r2SCAN run on SrAg4Al4 in I4/m, no. 87 finished: mean Bader basin volume (Sr) = 22.9 Å³, mean Bader basin volume (Ag) = 29.6 Å³, mean Bader basin volume (Al) = 11.8 Å³